According to r2SCAN, CoSiZr4 (space group P4/mcc) has a principal EFG component Vzz at the Zr site of 6.28 ×10²¹ V/m², a Zr quadrupolar asymmetry parameter ηQ of 0.70, a Zr NQCC (absolute value) of 26.7 MHz, a highest-frequency Zr NQR line of 7.43 MHz, a principal EFG component Vzz at the Co site of -3.50 ×10²¹ V/m² and a Co quadrupolar asymmetry parameter ηQ of 0.00.

According to r2SCAN, Zr2Zn (space group I4/mmm) has an average partial charge on zinc by Bader partitioning of -1.21 e.